Calculations on Y2ZnIn in Fm-3m with MVS yield a near-Fermi-level density of states (DOS, window half-width ≈ 0.4 eV) of 0.537 states/eV per atom. With r2SCAN meta-GGA, we obtain for substitutional germanium on the gallium site (Ge_Ga) in Mn3Ga in P2_1/m (on 1 of 8 sublattice sites) (remark: doubtful: the cell isn't fully relaxed) a near-Fermi-level density of states (DOS, window half-width ≈ 0.4 eV) of 0.766 states/eV per atom, an electron spin polarization in an energy window around E_F of 1.97 %, a cell spin magnetic moment of 0.482 Bohr magnetons and a maximum spin magnetic moment on a single atom of 3.730 Bohr magnetons.